* SrPt3Ge [Cmcm, orthorhombic]: r²SCAN V/N 19 A^3/atom
* NiCuAl [Pnma]: r²SCAN V/N 12 A^3/atom
* BaSr6Mg2 [C2/m]: r²SCAN V/N 49 A^3/atom
* Y2NbNi9 [P4/mmm, tetragonal]: r²SCAN V/N 13 A^3/atom
* K2Ho2PaSe6 [C2/m, monoclinic]: r2SCAN+rVV10 V/N 31 A^3/atom
* Ba8GaN2 [C2/m, monoclinic]: r2SCAN+rVV10 V/N 51 A^3/atom
* Cu3Se2F2 [P21/c, monoclinic]: r²SCAN V/N 17 A^3/atom
* BaAuSn2 [Cmcm, orthorhombic]: r²SCAN V/N 29 A^3/atom